Computed values

| Crystal | Space group | Theory | Remark | E<sub>form</sub> [eV per atom] |
|---|---|---|---|---|
| NbMg<sub>3</sub>SbO<sub>8</sub> | R3m | DFT-LDA | doubtful: it includes the strain energy of another functional's geometry | -2.6 |
| CuScHf | I4mm | TM | doubtful: it includes the strain energy of another functional's geometry | -0.1 |